Q: What does rev-vdW-DF2 give for AlH2(CH3)/Al3Ta(110) (Al-terminated)?
A: The d_min(Al_ads-Al_surf) is 2.64 angstrom, the shortest Al–Ta bond length between adsorbate and surface is 2.80 angstrom, the shortest H–Al bond length between adsorbate and surface is 1.74 angstrom, the d(Al–C) in the adsorbate is 1.97 angstrom, the d(C–H) in the adsorbate is 1.10 angstrom and the d(Al–H) in the adsorbate is 1.79 angstrom.

Q: What does rev-vdW-DF2 give for Al(C2H5) adsorbed on (111)-oriented, Al/Sc-terminated Al3Sc after predeposition of 13.8 Al atoms per nm² (periodic surface cell of 1.16 square nanometres)?
A: The d_min(Al_ads-Al_surf) is 2.59 angstrom, the d(Al–C) in the adsorbate is 1.98 angstrom, the d(C–H) in the adsorbate is 1.10 angstrom and the C-C bond length of the adsorbed species is 1.54 angstrom.

Task: estimate the rev-vdW-DF2 result for AlClF/RuAl(100) (Al-terminated).
Answer: d_min(Al_ads-Al_surf) 2.70 angstrom, shortest Cl–Al bond length between adsorbate and surface 2.41 angstrom, shortest F–Al bond length between adsorbate and surface 1.86 angstrom, d(Al–Cl) in the adsorbate 2.40 angstrom and d(Al–F) in the adsorbate 1.87 angstrom

Task: estimate the rev-vdW-DF2 result for AlH(Me-amd) adsorbed on Al-terminated θ-CuAl2(001) (Me-amd: N,N'-dimethylacetamidinate).
Answer: d_min(Al_ads-Al_surf) 2.61 angstrom, shortest N–Al bond length between adsorbate and surface 1.97 angstrom, shortest C–Al bond length between adsorbate and surface 2.11 angstrom, d(Al–N) in the adsorbate 1.97 angstrom, longest C-N bond length in the adsorbate 1.54 angstrom and d(Al–C) in the adsorbate 2.55 angstrom

Q: What does rev-vdW-DF2 give for Al(N(CH3)2)2Cp adsorbed on Al-terminated γ-TiAl(110)?
A: The d_min(Al_ads-Al_surf) is 2.71 angstrom, the shortest Al–Ti bond length between adsorbate and surface is 2.90 angstrom, the shortest N–Al bond length between adsorbate and surface is 2.03 angstrom, the longest Al-N bond length in the adsorbate is 2.02 angstrom, the longest C-N bond length in the adsorbate is 1.48 angstrom and the longest intra-adsorbate C-C bond length is 1.46 angstrom.

Q: What does rev-vdW-DF2 give for Al(CH3CH(CH2)CH3)2Br adsorbed on a (110)-oriented, aluminum-terminated Al3Ti substrate (remark: some starts fell apart, so it may be short-lived)?
A: The d_min(Al_ads-Al_surf) is 2.67 angstrom, the shortest Al–Ti bond length between adsorbate and surface is 2.86 angstrom, the shortest Br–Al bond length between adsorbate and surface is 2.53 angstrom, the shortest C–Al bond length between adsorbate and surface is 2.30 angstrom, the d(Al–Br) in the adsorbate is 2.64 angstrom and the longest Al-C bond length in the adsorbate is 2.20 angstrom.